Formula  Space group  System  Method  Remark  Result
monoclinic SeSnTe₃W  C2/m, monoclinic  -  DFT (r2SCAN)  -  D(E) averaged from about 0.4 eV below to about 0.4 eV above E_F 0.467 states/eV per atom
Ni6Ge2P  P-62m  (10-10) surface, 21.2 Å film  DFT (PBEsol)  -  average nearest-neighbor distance 2.271 Å; slab thickness d between the centres of the outermost atoms 19.62 Å; smallest interatomic separation 2.169 Å
tetragonal CuLiSb₆Zr₄  I-42m, tetragonal  -  PET-OMAD-S (machine-learned potential)  -  volume 21.7 A^3/atom
tetragonal Al₄CuRu (101)  P4/mmm, tetragonal  t_film = 13.4 Å  DFT-LDA  doubtful  D(E) averaged from about 0.2 eV below to about 0.2 eV above E_F 0.425 states/eV per atom
InAlAs2  P3m1  -  DFT-LDA  doubtful: it includes the strain energy of another functional's geometry  heat of formation -0.32 eV atom⁻¹
tetragonal cesium silver antimony chloride (Cs₂AgSbCl₆)  I4/mmm, tetragonal  -  DFT (PBEsol)  -  calculated largest eigenvalue gap in the neighborhood of the Fermi level 1.122 eV; calculated energy of the lowest unoccupied state relative to the highest occupied state 1.122 eV
cubic SnTa₃  Pm-3n, cubic  neutral Ta vacancy (VTa), supercell of 32 atoms, under tin-rich conditions  MACE-MPA-0 (machine-learned potential)  -  formation enthalpy 1.83 eV
rhombohedral ordered HgSe₀.₅Te₀.₅ (11-20)  R3m, rhombohedral  t_film = 6.9 Å  DFT (r2SCAN)  -  E_vac − E_VBM 5.28 eV
tetragonal Ag₂NiSn (100)  P4/nmm, tetragonal  t_film = 8.3 Å  DFT (PBEsol)  -  surface energy 1.10 J m-2
GaAlN2  P3m1  (11-20) surface, 6.3 Å film  DFT (PBEsol)  -  E_vac − E_VBM 5.89 eV
Sc2PtZn  -  (110) film, about 9 Å thick, with Ta for the outermost Sc  DFT (PBEsol)  -  average nearest-neighbor distance 2.619 Å; thickness excluding van der Waals radii 7.784 Å; shortest interatomic distance between a substituted site and the remainder of the film 2.489 Å
GaVC2  P63mc  -  PET-MAD-S 1.6 (machine-learned potential)  -  lowest ω_opt(Γ) (< 0 if imaginary) 85.20 cm-1